When tetragonal LaAgZnGa2 [#119] is calculated with HSE06 (remark: without LO-TO splitting), the top zone-centre optical mode is 221 cm^-1.